Calculated properties

Sc6AsO12 [R-3], (14-50) surface, ending in 2 O over Sc6AsO8
functional: DFT (r2SCAN)
outer atoms move out from slab middle (O): -0.02 Å

orthorhombic Mg5Ga2 (pentamagnesium digallide) [Ibam], (0 2 1)-oriented surface, outermost layer Mg, subsurface Mg and MgGa2
functional: DFT (r2SCAN)
outer atoms move out from slab middle (Mg): -0.16 Å

monoclinic K2MnP2S6 (0 1 1) surface [P21/c], outermost layer KS2, subsurface K
functional: r²SCAN+rVV10
outer atoms move out from slab middle (S): 0.06 Å
outer atoms move out from slab middle (K): -0.25 Å

rhombohedral Ba3Sc4O9 (0001) surface [R-3], outermost layer Sc, subsurface 3 O
functional: DFT (r2SCAN)
outer atoms move out from slab middle (Sc): -0.40 Å

MgV6O15 [Cm], (010) surface, ending in MgV6O15 over MgV6O15
functional: DFT (r2SCAN)
outer atoms move out from slab middle (Mg): -0.11 Å

diboron trioxide-I (01-11) surface, outermost layer BO2, subsurface O
functional: DFT (r2SCAN)
outer atoms move out from slab middle (B): -0.43 Å

trigonal Sr6Pd2Au (0001) surface [P-31m], outermost layer half a plane of Au, subsurface 3 Sr
functional: DFT (r2SCAN)
outer atoms move out from slab middle (Au): -0.11 Å

cubic Laves phase TmIr2 (1 0 0) surface, outermost layer half a plane of Ir, subsurface Tm
functional: DFT (r2SCAN)
outer atoms move out from slab middle (Ir): -0.18 Å

monoclinic Ba2Ni3O8 (1 1 0) surface [C2/m], outermost layer O, subsurface O and Ba
functional: r²SCAN+U
outer atoms move out from slab middle (O): -0.66 Å

cubic Ni3Cu (1 1 0) surface [Pm-3m], outermost layer half a plane of Ni, subsurface NiCu
functional: DFT (r2SCAN)
outer atoms move out from slab middle (Ni): -0.16 Å

NaCl-type gadolinium monotelluride (1 0 0) surface, outermost layer GdTe, subsurface GdTe
functional: r²SCAN+rVV10
outer atoms move out from slab middle (Gd): -0.17 Å
outer atoms move out from slab middle (Te): 0.19 Å

WMnIr6 [P4/mmm], (100) surface, ending in half a plane of MnIr over 2 Ir
functional: DFT (r2SCAN)
outer atoms move out from slab middle (Mn): -0.04 Å
outer atoms move out from slab middle (Ir): -0.16 Å

olivine-type Mg2SiS4 [Pnma], (121) surface, ending in S over 2 S
functional: DFT (r2SCAN)
outer atoms move out from slab middle (S): -0.11 Å

tetragonal CsV2OS2 (0 0 1) surface [P4/mmm], outermost layer half a plane of Cs, subsurface S
functional: DFT (r2SCAN)
remark: The work function lies outside the usual range, so it may be wrong
outer atoms move out from slab middle (Cs): -0.39 Å

tetragonal AgAlGeO4 (1 0 0) surface [I-4], outermost layer half a plane of O, subsurface O
functional: DFT (r2SCAN)
outer atoms move out from slab middle (O): -0.05 Å

monoclinic La2O(CN2)2 (2 0 -1) surface [C2/c], outermost layer La, subsurface N
functional: DFT (r2SCAN)
outer atoms move out from slab middle (La): -0.29 Å

monoclinic SrTiO3 (strontium titanium trioxide) [P21/m], (1 1 -1)-oriented surface, outermost layer O, subsurface 2 O
functional: DFT (r2SCAN)
outer atoms move out from slab middle (O): -0.14 Å

orthorhombic Sc4BiS2 (1 3 0) surface [Cmcm], outermost layer Bi, subsurface Sc
functional: DFT (r2SCAN)
outer atoms move out from slab middle (Bi): 0.29 Å

orthorhombic Ta2C (ditantalum carbide) [Pnma], (0 0 1)-oriented surface, outermost layer half a plane of Ta, subsurface C, C and 4 Ta
functional: DFT (r2SCAN)
outer atoms move out from slab middle (Ta): -0.13 Å

cubic gallium monophosphide (1 0 0) surface, outermost layer half a plane of Ga, subsurface P
functional: DFT (r2SCAN)
outer atoms move out from slab middle (Ga): -1.06 Å

trigonal BaBi2O6 (10-11) surface [P-31m], outermost layer O, subsurface O and Bi
functional: DFT (r2SCAN)
outer atoms move out from slab middle (O): -0.08 Å

orthorhombic BiCuSe2 (0 0 1) surface [Pnma], outermost layer Se, subsurface Cu
functional: r²SCAN+rVV10
outer atoms move out from slab middle (Se): 0.15 Å

cubic Ni7Pt (1 1 0) surface [Fm-3m], outermost layer half a plane of Ni, subsurface Ni3Pt
functional: DFT (r2SCAN)
outer atoms move out from slab middle (Ni): -0.17 Å

MnV2O6 [C2/c], (010) surface, ending in 2 O over MnV2
functional: r²SCAN+U
outer atoms move out from slab middle (O): 0.04 Å